Calculated properties

Compound, Space group, Case, Theory, Remark, Total (electronic + ionic) dielectric constant, measured
wurtzite SiC, -, +6.75% shear strain between [11-20] and [1-100], DFT-PBEsol, -, 10.8, "unstrained SiC (6H): static permittivity = 10.2 (20 K, at 1-100 kHz)"
SrHOI, P6₃mc, at 1.5 GPa, DFT-PBEsol, -, 7.2, -
AlNaRbCsH₆, F4̄3m, "+1% biaxial strain in the (001) plane, other dimensions held", DFT-PBEsol, -, 9.0, -
InAgCa₂Te₄, I4̄2m, -, DFT-PBEsol, doubtful, 9.2, -
AgBiF4, I41/amd, -, DFT-r2SCAN, -, 37.8, -
TaHfScO₆, P4₂nm, +3% uniaxial strain along [100], DFT-PBEsol, -, 34.2, -
ordered BaAs₁.₂₅P₁.₇₅, P1, -, DFT-PBEsol, doubtful, 19.4, -
YAP (AlYO₃), -, -1.6% biaxial strain in the (001) plane, DFT-r2SCAN, -, 16.5, unstrained AlYO3 (Pnma): static permittivity = 16 (298 K)
ordered In₀.₅GaAl₀.₅O₃, R3̄, "+1.5% biaxial strain in the (0001) plane, other dimensions held", r2SCAN+D3(BJ)-ATM, -, 13.9, -
Y2CuAgSe4, Cm, -, DFT-PBEsol, doubtful, 16.3, -
LiLuSSe, R3̄m, -, DFT-r2SCAN, -, 14.5, -
9R-ZnS, R3m, -, r2SCAN+D3(BJ)-ATM, -, 8.3, "ZnS (phase not stated): static permittivity = 8.32 (298 K, component 11, clamped, at 10 kHz)"